Calculated properties

formula & symmetry & case & method & remark & result \\
\hline
CsRbAuP & P21/m, monoclinic & S dopant on a P site, 1 in 8 & DFT (PBEsol) & - & computed largest gap near EF 0.687 eV; computed HOMO-LUMO gap 0.000 eV \\
RbVOBr4 & C2, monoclinic & - & TPSSh & doubtful & computed largest gap near EF 1.597 eV \\
CaMnCl6 & - & 2D form & DFT (PBEsol) & - & computed largest gap near EF 1.874 eV; computed HOMO-LUMO gap 1.874 eV \\
Cu2Ga2Se3Te & C2, monoclinic & - & r2SCAN+D4 & - & computed largest gap near EF 0.625 eV; computed HOMO-LUMO gap 0.625 eV \\
strontium oxyorthosilicate & P4/ncc, tetragonal & Sb dopant on a Si site, 1 in 4 & hybrid DFT (HSE06) & doubtful & computed largest gap near EF 1.857 eV \\
orthorhombic perovskite strontium zirconium trioxide & Pnma, orthorhombic & - & hybrid DFT (HSE06) & - & computed largest gap near EF 5.331 eV; computed HOMO-LUMO gap 5.331 eV \\
Cu3GaAl2Se6 & C2, monoclinic & - & hybrid DFT (HSE06) & - & computed largest gap near EF 1.931 eV; computed HOMO-LUMO gap 1.931 eV \\
ZrSi3O8 & Cmmm, orthorhombic & neutral vacancy on the O sublattice (next to 3 Si), 24-atom cell & AM05 & - & computed largest gap near EF 1.205 eV; computed HOMO-LUMO gap 1.151 eV \\